cadmium mercury beryllium sulfide (Cd2HgBeS4) (Pmm2); r2SCAN+SOC; formation energy from the elements -0.7 eV atom⁻¹
Ba2CsO6I (R3); r2SCAN meta-GGA; formation energy from the elements -1.8 eV atom⁻¹
AgIn5 intermetallic (P4/mmm); HSE06 hybrid DFT; formation energy from the elements 0.0 eV atom⁻¹
Ni2CuAl2 intermetallic (P3m1); r2SCAN meta-GGA; formation energy from the elements -0.4 eV atom⁻¹
zirconium molybdenum selenide (ZrMoSe4) (C2/m); r2SCAN+rVV10; formation energy from the elements -1.0 eV atom⁻¹
Al2In3P4Sb (R3m); PET-OMat-S (machine-learned potential); formation energy from the elements -0.3 eV atom⁻¹
GaInB2P4 (Amm2); DFT (PBEsol); formation energy from the elements -0.1 eV atom⁻¹
Cd5ZnS2Te4 (P3m1); HSE06 hybrid DFT; formation energy from the elements -0.6 eV atom⁻¹
tungsten molybdenum tantalum carbide (WMoTaC3) (P-6); DFT-LDA (remark: doubtful: it includes the strain energy of another functional's geometry); formation energy from the elements -0.2 eV atom⁻¹
Sb2Se2ICl (C2/m); MACE-MPA-0+D3(BJ) (machine-learned potential); formation energy from the elements -0.5 eV atom⁻¹
potassium zirconium oxide (KZrO3) (C2/m); rev-vdW-DF2; formation energy from the elements -2.7 eV atom⁻¹
barium zirconium selenide (BaZrSe3) (Cmmm); HSE06 hybrid DFT; formation energy from the elements -1.8 eV atom⁻¹